Computed values

Formula  Space group  System  Method  Remark  Result  observed
β-ZnMoO4  -  (111) slab, outermost layer O, subsurface O, from the bulk band edges  HSE  -  electron affinity 5.07 eV  -
Nb2PS10  P2_12_12  point defect As_S, site 4c at 0.17 0.11 0.6  r2SCAN+rVV10 with HSE06 band edges  -  no. of unpaired e⁻ (charge +1) 0.00; no. of unpaired e⁻ (charge 0) 1; no. of unpaired e⁻ (charge -1) 0.00  -
AlB2-type TaB2  -  dilute Zn dopant  r²SCAN  it replaces Ta  dissolution enthalpy under solute-saturated conditions 1.30 eV; volume change ΔV -0.3 Å³ per solute atom; strongest solute–vacancy binding energy among neighboring sites 0.05 eV  -
α-Bi2O3  -  point defect O_i  r2SCAN with HSE06 band edges  -  transition level (0/2+) above E_v 0.91 eV; transition level (0/2+) below E_c 2.46 eV; transition level (2-/0) above E_v 1.13 eV; transition level (2-/0) below E_c 2.24 eV  -
La3Ir2  R-3  neutral La vacancy, site 3a at 0 0 0, La-rich  r²SCAN  -  defect formation energy 0.66 eV  -
calcium scandium oxide (CaSc2O4)  Fd-3m  point defect N_O  HSE  -  triple donor level (2+/3+) above E_v 0.20 eV; triple donor level (2+/3+) below E_c 5.37 eV; transition level (0/2+) above E_v 1.48 eV; transition level (0/2+) below E_c 4.09 eV; acceptor ionization energy (-/0) 2.24 eV; acceptor level (-/0) below E_c 3.33 eV  -
spinel ZnMn2O4  -  (101) slab, outermost layer a half layer of Mn, subsurface Zn  r2SCAN+U  -  energy of occupied surface states above the valence band maximum 0.25 eV; depth of empty surface states below the conduction band minimum 0.18 eV; directionally averaged tensile surface stress -0.7 N/m  -
orthorhombic LaInO3  -  point defect v_O, site 4c at 0.46 0.25 0.61, in the growth that favours it most  r2SCAN with HSE06 band edges  further charges may be stable  formation energy (charge +2, Fermi level at VBM) -3.64 eV; formation energy (charge +1, Fermi level at VBM) -0.97 eV; formation energy (charge 0, Fermi level at VBM) 1.82 eV  -
V3Te  Pm-3n  (110) surface, ending in half a plane of Te over V  r²SCAN  -  outward shift δz of outer Te atoms with respect to mid-slab 0.10 angstrom  -
strontium bismuth iodide (Sr4BiI5)  C2/m  point defect Sr_i  HSE  further charges may be stable  double donor level (+/2+) above E_v 1.38 eV; double donor level (+/2+) below E_c 0.60 eV  -
YAuS2  R-3m  Y on Au's site  r2SCAN+rVV10 with HSE06 band edges  further charges may be stable  double donor level (+/2+) above E_v 1.36 eV; double donor level (+/2+) below E_c 1.40 eV; donor level (0/+) above E_v 1.51 eV; donor ionization energy (0/+) 1.24 eV  -
Ba2CoAuN  P4/mmm  (100) surface, ending in half a plane of BaAu over BaCoN  r²SCAN  -  outward shift δz of outer Ba atoms with respect to mid-slab -0.23 angstrom; outward shift δz of outer Au atoms with respect to mid-slab -0.12 angstrom  -
magnesium zinc nitride (MgZn2N2)  P-3m1  (0001) slab, outermost layer Zn, subsurface N  r²SCAN  -  γ_surf 0.72 J m⁻²  -
β-SiC  -  point defect Sc_Si  DD-RSH-CAM  further charges may be stable  acceptor ionization energy (-/0) 0.78 eV; acceptor level (-/0) below E_c 1.67 eV  SiC (6H, P63mc): defect level above the valence band = 0.24 eV (for Sc, acceptor, thermal ionisation), defect level above the valence band = 0.55 eV (for Sc, acceptor, thermal ionisation energy, one of two values, Hall or admittance spectroscopy)
BaSi(PO4)2  C2/m  (11-2) slab, outermost layer O, subsurface O and 2 O  r²SCAN  -  γ_surf 0.69 J m⁻²  -
BiScO3  R3c  Sc vacancy, in the growth that favours it most  r2SCAN with HSE06 band edges  -  formation energy ΔE_f with the Fermi level at the center of the bandgap 1.00 eV  -
CdGaAsS  R3m  point defect F_S  r2SCAN with HSE06 band edges  -  zero-phonon line for hole capture in charge state -1 1.11 eV; reorganization energy for hole capture by the q = -1 defect 0.45 eV; mean phonon energy of the q → q + 1 hole-capture transition with q = -1 18 meV; lower bound on the HR factor for hole capture at charge -1 25.5; classical activation energy for non-radiative capture of a hole by the defect with charge -1 0.24 eV; emission maximum assuming radiative hole capture by a center of charge -1 0.65 eV  -
rhombohedral LaAlO3  R-3c  N on O's site next to Si on Al's site  r²SCAN  -  pairing energy (N_O^3+ + Si_Al^+ -> (N_O-Si_Al)^4+, positive means attraction) 0.04 eV; pairing energy (N_O^0 + Si_Al^+ -> (N_O-Si_Al)^+, positive means attraction) 0.29 eV; pairing energy (N_O^- + Si_Al^+ -> (N_O-Si_Al)^0, positive means attraction) 0.51 eV  -
SrPdIn2 intermetallic  Cmcm  dilute Mn dopant  r²SCAN  it replaces In  dissolution enthalpy under solute-saturated conditions 0.38 eV; volume change ΔV -1.2 Å³ per solute atom; magnetic moment of the solute atom 4.3 μ_B  -
SrSeO3  P21/m  interstitial H  r2SCAN with HSE06 band edges  -  free-to-bound emission linewidth at room temperature (hole capture in charge state -1) 0.65 eV  -
zirconium nickel silicide (ZrNi2Si2)  I4/mmm  point defect v_Ni^0, Ni-rich  r²SCAN  -  defect formation energy 1.37 eV  -
silver bismuth oxide (Ag2BiO3)  Pnn2  point defect F_O, site 4c at 0.11 0.71 0.51, in equilibrium with the phases into which the crystal would decompose  r2SCAN with HSE06 band edges  further charges may be stable  formation energy ΔE_f with the Fermi level at the center of the bandgap 0.61 eV  -
alpha-Ga4GeO8  -  point defect Ga_Ge  DD-RSH-CAM  further charges may be stable  emission FWHM at room temperature for electron capture in charge state 0 0.77 eV  -
cubic CdTe  -  As_Te–v_Cd center  r²SCAN  the host may rearrange around As_Te–v_Cd(0); the host may rearrange around As_Te–v_Cd(-1); As_Te–v_Cd can rearrange into a lower defect  metastable acceptor ionization energy (-/0) 0.29 eV  -
magnesium cadmium zinc oxide (Mg6CdZnO8)  P4/mmm  point defect Al_Mg, site 1b at 0 0 0.5, in the growth that favours it most  r2SCAN with HSE06 band edges  -  formation energy (charge +1, Fermi level at VBM) -0.22 eV; formation energy (charge 0, Fermi level at VBM) 2.72 eV  -
chalcopyrite AgInTe2  -  point defect In_Te  r2SCAN+rVV10 with HSE06 band edges  -  free-to-bound emission linewidth at room temperature (hole capture in charge state 0) 0.20 eV  -
Tl2MnF5·H2O  Cmcm  (010) surface, ending in O over 2 H, 2 F, 2 Tl and Mn2F6  r2SCAN+U+rVV10  -  energy of occupied surface states above the valence band maximum 0.14 eV; directionally averaged tensile surface stress 0.1 N/m  -
ordered In0.25Al0.75P  P-43m  self-trapped electron polaron  r²SCAN  no self-trapped carrier was found  polaron self-trapping energy 0.00 eV  -
arsenopyrite-type RuSbS  -  (100) slab, outermost layer Sb, subsurface Ru  r²SCAN  -  outward shift δz of outer Sb atoms with respect to mid-slab -0.01 angstrom  -
YPO4  P2_1/c  (001) slab, outermost layer a half layer of O, subsurface Y, from the bulk band edges  r²SCAN  -  electron affinity 1.51 eV  -
HgBeSe2  I-42d  Al on Be's site, in the growth that favours it most  r2SCAN with HSE06 band edges  -  formation energy ΔE_f with the Fermi level at the center of the bandgap -0.06 eV  -
wurtzite ZnTe  P63mc  interstitial Te  HSE  -  donor level (0/+) above E_v 0.34 eV; donor ionization energy (0/+) 2.01 eV; transition level (2-/0) above E_v 2.19 eV; transition level (2-/0) below E_c 0.15 eV  -